A Ga atom (bonded to 4 O and 1 H; to 4 O without the defect; 1.79 Å from the defect) at an O vacancy holding one H (charge -1; as H on metal; the missing O was bonded to 2 Ga and 1 Zn; nearest metals Ga at 1.6 Å, Ga at 1.6 Å, Zn at 2.3 Å, Ga at 2.9 Å and Ga at 3.1 Å) in a-GaZnO (Ga:Zn = 5:1) was studied in r2SCAN (remark: such values missed their lab check; a learned potential made the glass; metals trap two of the electrons), where its quadrupole coupling C_Q of ⁷¹Ga equals -17.5 MHz and its field-gradient asymmetry η equals 0.75.
A Ga atom (bonded to 4 O; 3.33 Å from the defect) at an O vacancy holding one H (charge -1; as H on metal; the missing O was bonded to 1 In and 2 Zn; nearest metals Zn at 1.7 Å, Zn at 1.9 Å, In at 2.3 Å, Ga at 3.3 Å and Ga at 3.7 Å) in a-InGaZnO (In:Ga:Zn = 1:2:1) was studied in HSE06 on r2SCAN geometries (remark: such values missed their lab check; a learned potential made the glass; metals trap two of the electrons, and in HSE06 such forms are almost never as stable as charge +1), where its quadrupole coupling C_Q of ⁷¹Ga equals 17.2 MHz.
Within LAK on r2SCAN geometries, a Ga atom (bonded to 5 O; 2.86 Å from the defect) at an O vacancy holding two H (charge 0; as two H on metals; the missing O was bonded to 1 In, 1 Ga and 1 Zn; nearest metals Zn at 2.1 Å, Ga at 2.2 Å, In at 2.6 Å, Ga at 2.8 Å and Zn at 3.1 Å) in a-InGaZnO (In:Ga:Zn = 1:4:1) (remark: such values missed their lab check; a learned potential made the glass) is found to have a quadrupole coupling C_Q of ⁷¹Ga of -12.2 MHz.
Within HSE06 on r2SCAN geometries, a Ga atom (bonded to 4 O; 3.51 Å from the defect) at an O vacancy with one H 2.3 Å away (charge -1; as H on metal; the missing O was bonded to 2 In and 2 Zn; the metals nearest to the vacant site are Zn at 1.6 Å, In at 1.8 Å, Zn at 1.9 Å, In at 2.3 Å and Ga at 3.4 Å) in melt-quenched amorphous InGaZnO4 (quench rate 270 K/ps) (remark: such values missed their lab check; a learned potential made the glass; it may ionize in a larger cell; metals trap two of the electrons, and in HSE06 such forms are almost never as stable as charge +1; the sign means little, as η is near 1) is found to have a quadrupole coupling C_Q of ⁷¹Ga of -8.1 MHz.
A Ga atom (with a share of the trapped electrons; neighbours O at 1.87, 1.90 and 1.93 Å; nearest metal Ga at 2.71 Å; 1.58 Å from the defect) at an O vacancy (charge 0; the missing O was bonded to 2 Ga and 1 Zn; nearest metals Ga at 1.2 Å, Ga at 1.6 Å, Zn at 2.1 Å, Zn at 2.8 Å and Ga at 3.2 Å) in a-GaZnO (Ga:Zn = 1:1) was studied in r2SCAN (remark: such values missed their lab check; a learned potential made the glass), where its quadrupole coupling C_Q of ⁷¹Ga equals -12.6 MHz and its field-gradient asymmetry η equals 0.89.
A Ga atom (bonded to 5 O; to 4 O without the defect; 2.55 Å from the defect) at an O vacancy holding two H (charge 0; as two H on metals; the missing O was bonded to 1 In, 1 Ga and 1 Zn; nearest metals Ga at 1.7 Å, Zn at 2.1 Å, In at 2.2 Å, Zn at 3.4 Å and Ga at 3.5 Å) in a-InGaZnO (In:Ga:Zn = 2:1:2) was studied in HSE06 on r2SCAN geometries (remark: such values missed their lab check; a learned potential made the glass), where its quadrupole coupling C_Q of ⁷¹Ga equals 4.7 MHz.
Within r2SCAN, a Ga atom (bonded to 4 O; 3.20 Å from the defect) at interstitial H (charge -1; as a hydroxyl; nearest metals Zn at 2.4 Å, Ga at 2.4 Å, Ga at 2.5 Å, Ga at 2.7 Å and In at 2.9 Å) in a-InGaZnO (In:Ga:Zn = 3:2:1) (remark: such values missed their lab check; a learned potential made the glass; metals trap two of the electrons, and in HSE06 such forms are almost never as stable as charge +1; includes a lasting rearrangement of the glass) is found to have a quadrupole coupling C_Q of ⁷¹Ga of 11.1 MHz and a field-gradient asymmetry η of 0.46.
Within r2SCAN, a Ga atom (bonded to 4 O; 2.70 Å from the defect) at an O vacancy (charge 0; the missing O was bonded to 2 In, 1 Ga and 1 Zn; nearest metals Zn at 1.4 Å, In at 1.8 Å, In at 2.3 Å, Ga at 2.7 Å and Ga at 3.8 Å) in amorphous In-Ga-Zn oxide (In:Ga:Zn = 2:3:1) (remark: such values missed their lab check; a learned potential made the glass) is found to have a quadrupole coupling C_Q of ⁷¹Ga of 14.1 MHz and a field-gradient asymmetry η of 0.46.
A Ga atom (bonded to 4 O; 2.96 Å from the defect) at an O vacancy holding one H (charge +1; as H on metal; the missing O was bonded to 2 Ga and 2 Zn; nearest metals Zn at 1.7 Å, Ga at 1.9 Å, Ga at 2.3 Å, Zn at 2.4 Å and Ga at 3.4 Å) in amorphous In-Ga-Zn oxide (In:Ga:Zn = 1:3:2) was studied in r2SCAN (remark: such values missed their lab check; a learned potential made the glass), where its quadrupole coupling C_Q of ⁷¹Ga equals -18.8 MHz and its field-gradient asymmetry η equals 0.73.
Within LAK on r2SCAN geometries, a Ga atom (bonded to 4 O; 3.05 Å from the defect) at interstitial H (charge -1; as H on metal; nearest metals Zn at 1.6 Å, Zn at 1.6 Å, Ga at 3.0 Å, Zn at 3.5 Å and Zn at 3.6 Å) in a-GaZnO (Ga:Zn = 1:2) (remark: such values missed their lab check; a learned potential made the glass; usually not the lowest form at this charge; includes a lasting rearrangement of the glass) is found to have a quadrupole coupling C_Q of ⁷¹Ga of -11.6 MHz.
Within HSE06 on r2SCAN geometries, a Ga atom (bonded to 5 O; to 4 O without the defect; 3.97 Å from the defect) at an O vacancy with one H 2.5 Å away (charge -1; as H on metal; the missing O was bonded to 3 Ga; the metals nearest to the vacant site are Ga at 1.1 Å, Ga at 1.6 Å, Ga at 2.5 Å, Ga at 3.1 Å and Ga at 3.4 Å) in amorphous Ga2O3 (remark: such values missed their lab check; a learned potential made the glass; metals trap two of the electrons) is found to have a quadrupole coupling C_Q of ⁷¹Ga of 18.1 MHz.
Within HSE06 on r2SCAN geometries, a Ga atom (bonded to 4 O; 2.94 Å from the defect) at an O vacancy (charge 0; the missing O was bonded to 2 Ga and 1 Zn; nearest metals Ga at 1.5 Å, Ga at 1.5 Å, Zn at 2.3 Å, Ga at 2.9 Å and Ga at 3.3 Å) in amorphous Ga-Zn oxide (Ga:Zn = 2:1) (remark: such values missed their lab check; a learned potential made the glass; the sign means little, as η is near 1) is found to have a quadrupole coupling C_Q of ⁷¹Ga of -18.4 MHz.
A Ga atom (bonded to 5 O; 3.98 Å from the defect) at an O vacancy (charge +2; the missing O was bonded to 3 In; nearest metals In at 2.7 Å, In at 2.7 Å, Ga at 2.8 Å, In at 2.9 Å and In at 3.2 Å) in a-InGaO (In:Ga = 1:1) was studied in r2SCAN (remark: such values missed their lab check; a learned potential made the glass), where its quadrupole coupling C_Q of ⁷¹Ga equals -18.1 MHz and its field-gradient asymmetry η equals 0.03.
A Ga atom (bonded to 4 O at 1.84 to 1.88 Å) (the higher in coupling of 2 such) in amorphous In-Ga oxide (In:Ga = 1:2) (defect-free, quenched sample 8) was studied in LAK on r2SCAN geometries (remark: such values missed their lab check; a learned potential made the glass), where its quadrupole coupling C_Q of ⁷¹Ga equals 7.3 MHz.
Within LAK on r2SCAN geometries, a Ga atom (bonded to 4 O; to 5 O without the defect; 2.36 Å from the defect) at an O vacancy holding two H (charge 0; as two H on metals; the missing O was bonded to 1 In and 2 Ga; nearest metals Ga at 2.0 Å, In at 2.0 Å, Ga at 2.4 Å, Ga at 3.0 Å and Ga at 3.2 Å) in a-InGaO (In:Ga = 1:5) (remark: such values missed their lab check; a learned potential made the glass) is found to have a quadrupole coupling C_Q of ⁷¹Ga of 41.8 MHz.
Within r2SCAN, a Ga atom (bonded to 5 O; 3.46 Å from the defect) at an O vacancy holding one H (charge +1; as H on metal; the missing O was bonded to 1 In, 1 Ga and 2 Zn; nearest metals Zn at 1.9 Å, Zn at 2.0 Å, Ga at 2.4 Å, In at 2.4 Å and Zn at 2.9 Å) in a-InGaZnO (In:Ga:Zn = 1:3:6) (remark: such values missed their lab check; a learned potential made the glass) is found to have a quadrupole coupling C_Q of ⁷¹Ga of -26.2 MHz and a field-gradient asymmetry η of 0.63.
A Ga atom (bonded to 4 O; to 5 O without the defect; 2.41 Å from the defect) at an O vacancy (charge +2; the missing O was bonded to 1 In, 1 Ga and 2 Zn; nearest metals Zn at 2.1 Å, Zn at 2.3 Å, In at 2.4 Å, Ga at 2.4 Å and Zn at 3.3 Å) in a-InGaZnO (In:Ga:Zn = 2:1:3) was studied in LAK on r2SCAN geometries (remark: such values missed their lab check; a learned potential made the glass), where its quadrupole coupling C_Q of ⁷¹Ga equals -14.4 MHz.
Within HSE06 on r2SCAN geometries, a Ga atom (bonded to 4 O; 2.99 Å from the defect) at interstitial H (charge -1; as H on metal; nearest metals Zn at 1.6 Å, Zn at 1.9 Å, Ga at 2.5 Å, Zn at 2.6 Å and Ga at 3.0 Å) in a-InGaZnO (In:Ga:Zn = 1:1:2) (remark: such values missed their lab check; a learned potential made the glass; usually not the lowest form at this charge) is found to have a quadrupole coupling C_Q of ⁷¹Ga of -11.7 MHz.